DFT results

Calculations on InGa₅P₃As₃ (Pmm2) with DFT-r2SCAN yield a calculated largest energy gap near the Fermi level of 1.295 eV and a calculated energy gap between occupied and unoccupied states of 1.295 eV.
Calculations on CuC₂N₃ (Cmcm) with DD-RSH-CAM yield a calculated largest energy gap near the Fermi level of 4.600 eV and a calculated energy gap between occupied and unoccupied states of 4.600 eV.